Computed values

PdBa₂H₆ (C2/m, no. 12) was studied in G0W0 with spin-orbit coupling, where its computed band gap equals 3.5 eV.
Nb₃Te₄ (P6₃/m, no. 176) was studied in r²SCAN, where its computed band gap equals 0.0 eV. Measurements on it find a band gap of 0 eV (Nb3Te4 type, a metal, no gap).
AlInSiS₄ (Fdd2, no. 43) was studied in HSE, where its computed band gap equals 2.7 eV.
Within DD-r2SCANH with spin-orbit coupling, BaLi₂GeO₄ (I-42m, no. 121) is found to have a computed band gap of 7.3 eV.